Computed values

1. GaZnZr$_4$ [P4/mcc, no. 124], neutral Zr vacancy, 24-atom supercell: GGA-PBEsol density of states within about 0.4 eV of the Fermi energy 1.069 states/eV per atom
2. Y$_2$CI$_2$ [P-3m1, no. 164], atomically thin sheet, 3L: HSE06+D3 theoretical band-gap energy 1.2 eV
3. IrMn$_3$Nb$_2$ [P6$_3$/mmc, no. 194], neutral Mn-on-Nb antisite defect, 36 atoms per supercell, pure elements as reference: GGA-PBEsol (remark: doubtful: the cells may be in different spin or electronic states, so their differences needn't come from the stated change) E$_f$ 0.9 eV
4. Co3AgCu2 [P3m1]: optPBE-vdW magnetic moment 0.8 Bohr magnetons per atom
5. Al$_5$NiLa$_3$ [P31m, no. 157], Si substitutional on Al (9-fold site), 1 of 15 replaced: HSE density of states within about 0.4 eV of the Fermi energy 0.415 states/eV per atom
6. Sr₂CoTcO₆ [No. 87], (100) surface plane, 8.2 Å film: N12 (remark: not the ground state) work function Φ 4.5 eV
7. Pt$_6$ZnMg$_3$Si$_2$ [R3m, no. 160]: r²SCAN atomic volume 16 A^3/atom
8. Te2Se [P63mc], sheet, 2 layers: TASK (remark: doubtful) ionization energy 5.8 eV
9. CaFAt, Sb substituting for Ca in a sheet, 1 in 8: HISS theoretical max. energy gap near E$_F$ 1.514 eV, theoretical ε(lowest unoccupied) − ε(highest occupied) 1.514 eV, total spin magnetic moment of the cell 1 Bohr magnetons, maximum atom-resolved spin moment 0.570 Bohr magnetons
10. CaMg4Pd2 [P42/mnm], (001) surface, 6.6 Å film: SCAN+rVV10 theoretical band-gap energy 0.0 eV
11. NiMn$_2$O$_8$, Tc substitutional on Mn in a sheet, 1 of 6 replaced: r²SCAN substitution energy E$_{sub}$ -1.6 eV
12. L12 Pd$_3$Fe: PBEsol+SOC density of states within about 0.2 eV of the Fermi energy 0.905 states/eV per atom, maximum atom-resolved spin moment 3.268 Bohr magnetons, max. abs. orbital moment on a single atom 0.077 Bohr magnetons; vs measured: ordered moment = 2.7 μB (Cu3Au type, for Fe)
13. OsPbBaO$_6$ [P312, no. 149]: DD-r²SCANH theoretical max. energy gap near E$_F$ 1.018 eV, theoretical ε(lowest unoccupied) − ε(highest occupied) 1.018 eV
14. Zn$_8$LaCa$_3$ [P3, no. 143], neutral Ca vacancy (next to 3 Ca, 1 La and 12 Zn), 36 atoms per supercell, pure elements as reference: GGA-PBEsol E$_f$ 1.3 eV
15. Al$_2$PtSr [R-3m, no. 166], neutral Pt-on-Al antisite defect, 32 atoms per supercell, pure elements as reference: SevenNet-0 (machine-learned potential) E$_f$ -0.3 eV
16. SnAuSb [P2$_1$3, no. 198]: PET-OMat-S (machine-learned potential) K$_0$ 72 GPa
17. L21 Co$_2$MnGe, Li substitutional on Co, 1 of 16 replaced: PBEsol+DMFT largest long-lived d-shell local moment in the paramagnetic state 3.375 Bohr magnetons, max. d-shell μ$_{inst}$ 3.554 Bohr magnetons
18. SnPb$_4$SeTe$_4$ [R-3m, no. 166], In substitutional on Sn, 1 of 4 replaced: HSE substitution energy E$_{sub}$ 0.2 eV
19. CaPt7Sb2P2 [I4/mmm], neutral Sb vacancy, 24-atom cell, from the pure elements: HSE (remark: doubtful: it includes the strain energy of another functional's geometry) E$_f$ 2.4 eV
20. (110)-oriented PdCoTiZr surface [P4mm, no. 99], 8.3 Å thin film: HISS density of states within about 0.2 eV of the Fermi energy 0.554 states/eV per atom
21. (110)-oriented La$_6$CN$_2$ surface [P-1, no. 2], 9.2 Å thin film: r²SCAN theoretical band-gap energy 0.0 eV
22. VSe$_2$ [R3m, no. 160]: r²SCAN+D3(BJ) formation energy -0.8 eV per atom
23. MoZrSi$_4$C$_6$ [Pmm2, no. 25], Hf substitutional on Zr, 1 of 4 replaced: HSE (remark: doubtful: the cell isn't fully relaxed) substitution energy E$_{sub}$ -0.1 eV
24. Al$_2$Ga$_3$P$_3$Sb$_2$ [R3m, no. 160]: GGA-PBEsol density of states within about 0.4 eV of the Fermi energy 0.057 states/eV per atom
25. tetragonal HfSrO$_3$ [I4/mcm, no. 140], Lu substitutional on Hf, 1 of 6 replaced: HSEsol theoretical max. energy gap near E$_F$ 4.975 eV, theoretical ε(lowest unoccupied) − ε(highest occupied) 0.000 eV, total spin magnetic moment of the cell 1 Bohr magnetons, maximum atom-resolved spin moment 0.263 Bohr magnetons; vs measured: undoped HfSrO3 (cubic perovskite, Pm-3m): band gap = 6.1 eV
26. (010)-oriented Bi$_2$HgCaBa surface [Cmc2$_1$, no. 36], 9.3 Å thin film: HISS+SOC (remark: doubtful: it includes the strain energy of another functional's geometry) γ$_{surf}$ 0.5 J/m2
27. (11-20)-oriented Al$_3$GaAsSb$_3$ surface [P3m1, no. 156], 6.4 Å thin film: r²SCAN ionization energy 5.3 eV
28. NiPt$_6$Mg$_5$ [Immm, no. 71], neutral Ni-on-Mg antisite defect (site 1 of 3), 36-atom supercell: GGA-PBEsol density of states within about 0.4 eV of the Fermi energy 0.634 states/eV per atom, near-E$_F$ spin polarization -8.86 %, total spin magnetic moment of the cell 0.679 Bohr magnetons, maximum atom-resolved spin moment 0.345 Bohr magnetons
29. NiC$_4$N$_2$H$_8$O$_4$ [C2/m, no. 12]: GGA-PBEsol magnetic moment 0.1 Bohr magnetons per atom
30. GaInTi$_2$ [P4/mmm, no. 123], neutral In vacancy, 32-atom supercell: r²SCAN density of states within about 0.4 eV of the Fermi energy 0.762 states/eV per atom
31. Ag6Cu [R-3m], (11-20) surface, 7.1 Å film: BEEF-vdW density of states within about 0.2 eV of the Fermi energy 0.288 states/eV per atom
32. (10-10)-oriented InSbSe$_2$ surface [R-3m, no. 166], 12.0 Å thin film: HSE electron affinity χ 4.1 eV